Simulation summary

GGA-PBE run on ordered Cd0.5Zn0.5F2, two-dimensional crystal finished: mean distance to the nearest neighbour = 2.110 Å, height between the outermost atoms = 2.020 Å, lattice constant a = 3.339 Å, lattice constant b = 5.828 Å, mean distance from the F site to its 3 nearest neighbours = 2.179 Å
rev-vdW-DF2 run on Hf3S2Se2Te2 (space group C2/m, no. 12) finished: volume = 27 Å³/atom
PBE+D3(BJ) run on WMoS4 (space group P-6m2), +0.5% biaxial strain in the (0001) plane finished: static dielectric constant = 12
GFN1-xTB (tight binding) run on W3AgS3 (space group P6_3/m, no. 176) finished: volume = 17 Å³/atom